First-principles data

Compound	Space group	System	Functional	Remark	Net moment [μB per atom]	measured
tetragonal chromous oxide	P4<sub>2</sub>/mmc, no. 131	-	MS0	not the ground state	1.69	-
Cs2LiRuC6N6	Fm-3m	-	GGA-PBEsol	-	0.06	-
rhombohedral nickel	R-3m, no. 166	-	r²SCAN	-	0.71	Ni (fcc, Fm-3m): saturation moment per atom 0.61 μB (0 K)
BaCo2Ge	P63/mmc	at 6 GPa	LDA	doubtful	0.15	-
rhombohedral Mn<sub>3</sub>GaVSe<sub>8</sub>	R3m, no. 160	-	r2SCAN-L	doubtful	0.54	-
trigonal InMnVF<sub>6</sub>	P312, no. 149	[11-20] axis strained uniaxially by -2.4%	rMS-RPBEl	-	0.78	-
CsK2MnSe4	I-42m	-	HSE06	-	0.25	-
CdCoF5	Immm	+1.2% shear strain between [010] and [001]	GGA-PBEsol	doubtful: two programs disagree under PBEsol	0.57	-